CaHfSb$_{2}$ (space group R$\bar{3}$m) was studied in PET-OMat-S (machine-learned potential), where its bulk modulus B$_{0}$ equals 57 GPa. TiNbAl$_{2}$ (space group P4/mmm) (superlattice with 1/1 periodicity) was studied in DFT-PBEsol, where its bulk modulus B$_{0}$ equals 137 GPa. HfZrW$_{2}$Si$_{2}$ (space group Fmm2) was studied in PET-OMat-S (machine-learned potential), where its bulk modulus B$_{0}$ equals 189 GPa. NbIrSi (space group F$\bar{4}$3m) was studied in DFT-PBEsol, where its bulk modulus B$_{0}$ equals 221 GPa. Within MACE-MPA-0 (machine-learned potential), La$_{2}$ZrTiGe$_{2}$ (space group P$\bar{4}$m2) is found to have a bulk modulus B$_{0}$ of 56 GPa. Within MACE-MPA-0 (machine-learned potential), MgNbFeCo (space group P4/nmm) (superlattice with 1/1 periodicity) is found to have a bulk modulus B$_{0}$ of 167 GPa. Within PET-MAD-S 1.6 (machine-learned potential), Ca$_{3}$MgN (space group Pm$\bar{3}$m) is found to have a bulk modulus B$_{0}$ of 40 GPa. Within MACE-MPA-0 (machine-learned potential), Cr$_{4}$CoNiB$_{4}$ (space group Pmmm) (superlattice with 1/1 periodicity) is found to have a bulk modulus B$_{0}$ of 292 GPa. Within SevenNet-l3i5 (machine-learned potential), PtInSi (space group P4/nmm) is found to have a bulk modulus B$_{0}$ of 94 GPa. Within DFT (r2SCAN), LaScAl$_{4}$ (space group Pmma) (superlattice with 2/2 periodicity) is found to have a bulk modulus B$_{0}$ of 79 GPa. BaAgSb (space group P6$_{3}$/mmc) was studied in DFT-PBEsol, where its bulk modulus B$_{0}$ equals 46 GPa. HfZrNi$_{4}$Si$_{4}$ (space group Cmme) (superlattice with 2/2 periodicity) was studied in MACE-MPA-0 (machine-learned potential), where its bulk modulus B$_{0}$ equals 160 GPa.